{"compound": "24R-SiC", "space_group": "R3m", "system": "-3% biaxial strain in the (0001) plane", "method": "PET-OMAD-S (machine-learned potential)", "energy relative to the unstrained cell [meV/atom]": 35.01, "mean in-plane stress, positive in tension [GPa]": -19.02}
{"compound": "ScInGa2O6", "space_group": "#146", "system": "+1% uniaxial strain along [1-100]", "method": "PBEsol", "energy relative to the unstrained cell [meV/atom]": 0.675, "uniaxial stress, positive in tension [GPa]": 2.150}
{"compound": "V6CN5", "space_group": "#10", "system": "+2% biaxial strain in the (001) plane, other dimensions held", "method": "GFN1-xTB (tight binding)", "energy relative to the unstrained cell [meV/atom]": 10.12, "mean in-plane stress, positive in tension [GPa]": 7.407}
{"compound": "Al2SeS", "space_group": "P-6m2", "system": "+1.6% biaxial strain in the (0001) plane, other dimensions held", "method": "PET-OMat-S+D3(BJ) (machine-learned potential)", "energy relative to the unstrained cell [meV/atom]": 4.526, "mean in-plane stress, positive in tension [GPa]": 1.906}
{"compound": "Hf3ZrO8", "space_group": "P-4m2", "system": "+3% biaxial strain in the (110) plane, other dimensions held", "method": "PBE", "energy relative to the unstrained cell [meV/atom]": 22.84, "mean in-plane stress, positive in tension [GPa]": 10.34}
{"compound": "CaF2-type cobalt disilicide", "system": "+2% uniaxial strain along [111]", "method": "GFN1-xTB (tight binding)", "energy relative to the unstrained cell [meV/atom]": 2.346, "uniaxial stress, positive in tension [GPa]": 2.643}
{"compound": "ZrTi4N5", "space_group": "#12", "system": "-3% uniaxial strain along [010], other dimensions held", "method": "PET-OMat-S (machine-learned potential)", "energy relative to the unstrained cell [meV/atom]": 13.56, "uniaxial stress, positive in tension [GPa]": -14.82}
{"compound": "Sb2S3", "space_group": "C2/m", "system": "-4.5% uniaxial strain along [100]", "method": "PBE+D3(BJ)", "energy relative to the unstrained cell [meV/atom]": 5.768, "uniaxial stress, positive in tension [GPa]": -1.633}
{"compound": "Rb5Cl3Br2", "space_group": "#71", "system": "+1% biaxial strain in the (001) plane, other dimensions held", "method": "optB88-vdW", "energy relative to the unstrained cell [meV/atom]": 0.995, "mean in-plane stress, positive in tension [GPa]": 0.415}
{"compound": "InAlO3", "space_group": "#155", "system": "-4.5% biaxial strain in the (0001) plane", "method": "PET-MAD-S 1.6 (machine-learned potential)", "energy relative to the unstrained cell [meV/atom]": 64.29, "mean in-plane stress, positive in tension [GPa]": -22.53}
{"compound": "SnPt2S3Se3", "space_group": "#156", "system": "-0.75% uniaxial strain along [11-20]", "method": "PET-OMat-S+D3(BJ) (machine-learned potential)", "remark": "doubtful: it relaxed to a cell whose proportions differ from the given one's by over 8%", "energy relative to the unstrained cell [meV/atom]": 0.478, "uniaxial stress, positive in tension [GPa]": -0.991}
{"compound": "MgZn3O4", "space_group": "P3m1", "system": "+1.2% biaxial strain in the (0001) plane", "method": "rigid-ion Morse (force field)", "energy relative to the unstrained cell [meV/atom]": 1.697, "mean in-plane stress, positive in tension [GPa]": 1.833}